DFT results

r2SCAN shifted to the HSE06 gap run on orthorhombic PbVO5SeF (Pbca, #61) finished: onset of direct absorption at 1 per μm = 4.09 eV, theoretical onset above band gap = 0.04 eV, onset of direct absorption at 10 per μm = 4.23 eV, direct absorption at 589 nm = 0.00 per μm, efficiency of an ideal solar cell 0.5 μm thick by direct absorption = 0.0 %
r2SCAN shifted to the HSE06 gap run on Gd2WO6 (P212121) finished: onset of direct absorption at 1 per μm = 4.97 eV, theoretical onset above band gap = 0.01 eV, onset of direct absorption at 10 per μm = 5.21 eV, direct absorption at 589 nm = 0.00 per μm, efficiency of an ideal solar cell 0.5 μm thick by direct absorption = 0.0 %
r2SCAN+rVV10 shifted to the HSE06 gap run on triclinic Pb2AsF10H (P-1, #2) finished: onset of direct absorption at 1 per μm = 6.32 eV, theoretical onset above band gap = 0.20 eV, onset of direct absorption at 10 per μm = 6.42 eV, direct absorption at 589 nm = 0.00 per μm, efficiency of an ideal solar cell 0.5 μm thick by direct absorption = 0.0 %
r2SCAN shifted to the HSE06 gap run on 18H-carborundum finished: onset of direct absorption at 1 per μm = 4.72 eV, theoretical onset above band gap = 1.83 eV, onset of direct absorption at 10 per μm = 5.41 eV, direct absorption at 589 nm = 0.00 per μm, efficiency of an ideal solar cell 0.5 μm thick by direct absorption = 0.0 %